DFT results

| Crystal | Space group | Theory | Remark | Result |
|---|---|---|---|---|
| La₆CuZn | P4/mmm, No. 123 | DFT-r2SCAN | - | largest atomic magnetic moment 0.25 μB; saturation magnetization 0.00 T; absolute spin polarisation at the Fermi level 5 %; energy advantage of parallel spin alignment over the best alternative arrangement -55 meV per magnetic atom |
| La7CoI12 | P-1 | DFT-r2SCAN | the magnetic order is undecided | largest atomic magnetic moment 0.87 μB; saturation magnetization 0.01 T; energy advantage of parallel spin alignment over the best alternative arrangement -1 meV per magnetic atom |
| NbFeCo₂ | P4/mmm, No. 123 | DFT-PBE | - | largest atomic magnetic moment 1.61 μB; saturation magnetization 0.41 T; absolute spin polarisation at the Fermi level 14 %; energy advantage of parallel spin alignment over the best alternative arrangement 27 meV per magnetic atom |
| SrHf2TaS6 | C2/m | DFT-r2SCAN | - | largest atomic magnetic moment 0.68 μB; saturation magnetization 0.00 T; absolute spin polarisation at the Fermi level 0.0 %; energy advantage of parallel spin alignment over the best alternative arrangement -30 meV per magnetic atom |
| ScZr | P-6m2, No. 187 | DFT-r2SCAN | - | largest atomic magnetic moment 0.14 μB; saturation magnetization 0.07 T; absolute spin polarisation at the Fermi level 3 %; energy advantage of parallel spin alignment over the best alternative arrangement 4 meV per magnetic atom |
| Lu₂In | P6₃/mmc, No. 194 | DFT-r2SCAN | the magnetic order is undecided | largest atomic magnetic moment 0.13 μB; saturation magnetization 0.06 T; absolute spin polarisation at the Fermi level 36 %; energy advantage of parallel spin alignment over the best alternative arrangement 1 meV per magnetic atom |
| Cu₃S₄ | P-3m1, No. 164 | DFT-r2SCAN | - | largest atomic magnetic moment 0.29 μB; saturation magnetization 0.00 T; absolute spin polarisation at the Fermi level 0.0 %; energy advantage of parallel spin alignment over the best alternative arrangement -7.5 meV per magnetic atom |
| Co2Ir | Pnma | DFT-PBE | - | largest atomic magnetic moment 1.55 μB; saturation magnetization 1.05 T; absolute spin polarisation at the Fermi level 5 %; energy advantage of parallel spin alignment over the best alternative arrangement 49 meV per magnetic atom |
| ZrTi₂H₃ | R-3m, No. 166 | DFT-r2SCAN | - | largest atomic magnetic moment 0.32 μB; saturation magnetization 0.17 T; absolute spin polarisation at the Fermi level 80 %; energy advantage of parallel spin alignment over the best alternative arrangement 20 meV per magnetic atom |
| Nd3Gd(BO3)4 | Pm | DFT-r2SCAN | 4f moments left out; the magnetic order is undecided | largest atomic magnetic moment 6.88 μB; saturation magnetization 0.35 T; energy advantage of parallel spin alignment over the best alternative arrangement 0.0 meV per magnetic atom |
| TaS₂ | P6₃/mmc, No. 194 | DFT-r2SCAN | the magnetic order is undecided | largest atomic magnetic moment 0.33 μB; saturation magnetization 0.14 T; absolute spin polarisation at the Fermi level 55 %; energy advantage of parallel spin alignment over the best alternative arrangement 1 meV per magnetic atom |
| BaLaAl₂O₆ | P4/mmm, No. 123 | DFT-r2SCAN | - | largest atomic magnetic moment 0.19 μB; saturation magnetization 0.10 T; absolute spin polarisation at the Fermi level 99 %; energy advantage of parallel spin alignment over the best alternative arrangement 5 meV per magnetic atom |